Computed values

- spinel ZnSc2O4, Sc-on-Zn antisite: r²SCAN with HSE06 band edges (+1/0) thermodynamic transition level above the valence band edge 4.85 eV, (+1/0) thermodynamic transition level below the conduction band edge 0.03 eV